At the PET-OMAD-S+D3(BJ) (machine-learned potential) level, HfAuAgLi2S4 [I222, no. 23] shows a ΔH_f of -0.96 eV per atom.
At the GGA-PBEsol level, Al2GaP3 [Immm, no. 71] shows a volume of 16.2 A^3/atom.